DFT results

## C₁₀H₅ClO₃ [P1̄], at 4 GPa
r2SCAN+D3(BJ) results
longest Cl bond length in the first coordination shell: 1.727 Å
volume change: -15.27 %

## C₇H₈Cl₂O₄ [C2], at 4 GPa
HSE06+D3 results
longest Cl bond length in the first coordination shell: 1.741 Å
volume change: -17.67 %

## C₆H₁₀Cl₄N₄Pt [P1̄], at 0.5 GPa
HSE06+D3 results
longest Cl bond length in the first coordination shell: 2.300 Å
volume change: -3.691 %

## C₄Cl₄S₃ [P1̄]
r2SCAN+D3(BJ) results
longest Cl bond length in the first coordination shell: 2.071 Å

## CCl3F3Si [C2/m], at 6 GPa
HSE06+D3 results
longest Cl bond length in the first coordination shell: 1.986 Å
volume change: -26.39 %

## C₂H₆Cl₅SeTa [Cmc2₁], +1% biaxial strain in the (001) plane
HSE06+D3 results
longest Cl bond length in the first coordination shell: 2.329 Å

## C₅H₁₄ClN₃ [P2₁/c], at 2 GPa
HSE06+D3 results
longest Cl bond length in the first coordination shell: 2.279 Å
volume change: -10.76 %

## BrClIY [P1̄], +0.5% uniaxial strain along [010]
r2SCAN+D3(BJ) results
longest Cl bond length in the first coordination shell: 3.456 Å
mean transverse normal strain: -0.231 %

## Mo2O2ICl7 [P1], at 1 GPa
r2SCAN+rVV10 results
longest Cl bond length in the first coordination shell: 2.309 Å
volume change: -5.469 %

## BBrClI [P2₁/m], -0.5% biaxial strain in the (010) plane
HSE06+D3 results
longest Cl bond length in the first coordination shell: 1.728 Å

## C₆H₂₀Cl₂N₂O₁₀ [C2/c], at 6 GPa
rVV10 results
longest Cl bond length in the first coordination shell: 1.479 Å
volume change: -15.29 %

## C₁₈H₁₀Cl₂ [P1̄], at 1 GPa
HSE06+D3 results
longest Cl bond length in the first coordination shell: 1.716 Å
volume change: -7.058 %

## Ca4H6BrCl [C2/m], -3% uniaxial strain along [010]
HSE06 results
longest Cl bond length in the first coordination shell: 3.342 Å
mean transverse normal strain: 0.918 %

## C₉H₉ClN₂O₂ [P1̄], +1.6% biaxial strain in the (001) plane
r2SCAN+D3(BJ) results
longest Cl bond length in the first coordination shell: 1.747 Å
strain along the (001) plane normal: -1.615 %

## C₄H₁₀Cl₂N₁₀Zn [C2/c], +3.6% biaxial strain in the (001) plane
HSE06+D3 results
longest Cl bond length in the first coordination shell: 2.701 Å
strain along the (001) plane normal: -2.007 %

## potassium lead chloride (K₂PbCl₄) [C2/m], +1.6% biaxial strain in the (001) plane
HSE06 results
longest Cl bond length in the first coordination shell: 3.307 Å
strain along the (001) plane normal: -1.195 %